Computed values

ordered Hf$_{0.5}$Zr$_{0.5}$Mo$_2$O$_8$ (Pm, monoclinic) / hybrid DFT (HSE06) / calculated minimum direct energy gap 4.821 eV
bismuth(III) sulfide (Pccn, orthorhombic), +0.8% biaxial strain in the (001) plane / hybrid DFT (HSE06) / calculated minimum direct energy gap 2.480 eV; vs lab value: Bi2S3 (Pnma): smallest direct gap 1.7 eV (electrodeposited film)
Mg$_6$GeO$_8$ (Fm$\bar{3}$m, cubic), +1.6% biaxial strain in the (001) plane / DFT (r2SCAN) / calculated minimum direct energy gap 4.981 eV
silver dicyanamide (Cmcm, orthorhombic), +2% uniaxial strain along [001] / vdW-DF-cx / calculated minimum direct energy gap 3.169 eV